First-principles data

delafossite CuAlO2 (R-3m), conduction-band electrons by HSE06 + spin-orbit coupling → thermoelectric power (TEP) at 900 K with doping of 1e+18 per cubic centimetre -652 uV/K, thermoelectric power (TEP) at 900 K with doping of 1e+19 per cubic centimetre -456 uV/K, thermoelectric power (TEP) at 900 K with doping of 1e+20 per cubic centimetre -271 uV/K, thermoelectric power (TEP) at 900 K with doping of 1e+21 per cubic centimetre -151 uV/K